Calculated properties

| Formula | Case | Theory | Remark | Density of states at the Fermi level in cation plane 1 [per eV per cation] | Density of states at the Fermi level in cation plane 2 [per eV per cation] | Density of states at the Fermi level in cation plane 3 [per eV per cation] | Density of states at the Fermi level in cation plane 4 [per eV per cation] | Density of states at the Fermi level in cation plane 5 [per eV per cation] | Density of states at the Fermi level in cation plane 6 [per eV per cation] |
|---|---|---|---|---|---|---|---|---|---|
| tetragonal BaTiO3(001) thin film (space group P4mm) with platinum (001) top and bottom electrodes shorted together | film of 17 cation layers with BaO ends, face-centred cubic Pt in-plane strained to the film, abrupt, one domain, complete Ca substitution of the top interface's outermost cations, polarization pointing away from the top interface, planes numbered from the interface that P points away from | r2SCAN+rVV10 | not checked against measurements | 0.011 | 0.033 | 0.00039 | 0.0018 | 1.8e-05 | 0.00013 |
| polar Pca2_1 ZrO2(001) slab between the Ti faces of two TiN(111) electrodes shorted together | 8 cation planes thick, rock-salt TiN strained to fit the film, abrupt single-domain model, polarization counted from cubic fluorite, with 1/2 O added and 1/2 H added for each outermost cation at its top interface, polarized toward the top interface, planes counted from the interface that the polarization points away from | r2SCAN+rVV10 | not checked against measurements | 0.25 | 0.017 | 0.0021 | 0.00027 | 0.00033 | 0.0034 |
| a shorted capacitor of polar (Pca21) Hf0.5Zr0.5O2 (111) between Pt(111) electrodes | 6 cation planes thick, ordered alloy, fcc Pt strained to fit the film, abrupt single-domain model, polarization counted from cubic fluorite, with Nb in place of all the outermost cations and 1/2 O added for each outermost cation at its top interface, polarized away from the top interface, planes counted from the interface that the polarization points away from | r2SCAN+rVV10 | not checked against measurements; an electrode reconstructed | 0.054 | 0.0018 | 8.8e-05 | 0.00016 | 0.0032 | 0.044 |
| Pt(111)/w-Al0.67Sc0.33N(0001)/Pt(111) capacitor in short circuit | 8 cation planes thick, ordered alloy with zigzag chains of the rarer cation, fcc Pt strained to fit the film, abrupt single-domain model, with 1 N removed and 1 O added for each outermost cation at its top interface, polarized toward the top interface, planes counted from the interface that the polarization points away from | r2SCAN+rVV10 | not checked against measurements | 0.022 | 0.0060 | 0.00055 | 0.00016 | 8.8e-05 | 0.00031 |